DFT results

PBEsol on HSE06 geometries gives the Cu-Ge pair (Cu(i)–Ge(Si)) in diamond cubic Si in No. 227 (charge 0, spin 1/2, about C2v symmetry, nucleus: Si with 4 Si at 2.35 Å, 4.77 Å from the atom with the most spin, mean of 2 alike) (remark: probably depends on the cell's size) a Voronoi atomic spin population ρ of 0.025 electrons.
rev-vdW-DF2//r²SCAN+rVV10 gives the etch step *OH + *OH → *O + H2O(g) (H2O forming from OH and a neighbouring OH; once the site has reacted with 2 HF) on bare (110) surface of rutile SnO2 (1.29 nm² cell) (remark: not checked against measurements; sensitive to the slab's thickness; the initial surface may have a lower form) a reaction energy for infinitely separated products of 3.30 eV and a reaction energy with the products still on the surface, before desorption of 1.33 eV.